First-principles data

RPBE-D3//r2SCAN+rVV10 gives XeF2 on hydroxylated bixbyite Y2O3(111) with 3.1 bridging OH per nm² (coverage 0.52 per nm², reacted: split into Xe (on Y) and 2 × F (on Y), 2 Xe-F bonds opened) (remark: not checked against measurements; other products may be lower) a reactive chemisorption energy, gas-phase reference (negative = exothermic) of -3.18 eV. CCSD(T)//ωB97X-D3(BJ) gives the gas-phase dissociative electron attachment e⁻ + Se(SiMe3)Cl → SeCl + SiMe3⁻ (remark: not checked against measurements) a thermochemical threshold at 0 K of 2.47 eV. transition-state theory on r2SCAN+rVV10 (no better than guessing on published processes) gives the initial uptake of trichloro(cyclopentadienyl)hafnium after the inhibitor aniline (100 Pa; a layer with a one-molecule gap in each cell wherever it stays) on adsorbate-free W(110) against non-crystalline Si3N4 with 4.3 NH2 and 4.3 NH per square nanometre (precursor partial pressure 10 Pa) (remark: this method missed its lab check on sticking probabilities; first steps on ideal surfaces, not a film's selectivity; one patch of a glass that a learned potential made; the slab has a lower form; this approach missed its lab check on selectivity; uptake on W(110) may be too high) a log10 of the uptake rate ratio of W(110) to Si3N4 at 150 °C of 0.8, a log10 of the uptake rate ratio of W(110) to Si3N4 at 250 °C of 1.7 and a log10 of the uptake rate ratio of W(110) to Si3N4 at 350 °C of 2.5. HSE06 on r2SCAN geometries predicts that an In atom (neighbours O at 2.13, 2.14, 2.14, 2.23 and 2.29 Å; H at 1.90 Å; nearest metal Zn at 2.99 Å; 1.9 Å from the defect) at interstitial H (charge -1; as H on metal; nearest metals In at 1.9 Å, In at 1.9 Å, Ga at 3.2 Å, Ga at 3.2 Å and Zn at 3.3 Å) in amorphous InGaZnO4 of low density (4.75 g/cm³) (remark: such values missed their lab check, which had only other elements; a learned potential made the glass; usually not the lowest form at this charge; includes a lasting rearrangement of the glass; the sign means little, as η is near 1) has a ¹¹⁵In NMR quadrupolar coupling parameter C_Q of 77 MHz and an asymmetry parameter η of the electric field gradient tensor of 0.95.